DFT results

According to G0W0@r2SCAN (with r2SCAN's spin-orbit coupling added), HfNbONS$_{2}$ in P2$_{1}$ has a calculated least direct gap by G0W0 with spin-orbit coupling of 2.55 eV and a calculated excess of the least direct gap over the band gap by G0W0 with spin-orbit coupling of 0.24 eV.

At the G0W0@r2SCAN (with r2SCAN's spin-orbit coupling added) level, ZnGeTe$_{2}$ in P3m1 shows a calculated least direct gap by G0W0 with spin-orbit coupling of 1.72 eV and a calculated excess of the least direct gap over the band gap by G0W0 with spin-orbit coupling of 0.35 eV.